Simulation summary

gaseous GeH2(py)⁺, doublet, cation of: dihydrido(pyridine)germanium; ωB97X-D3(BJ); center-to-ligand Ge-H separation: 1.536 Å; Ge–N distance: 1.958 Å; ∠H–Ge–H: 117 degrees; H-Ge-N bond angle: 102 degrees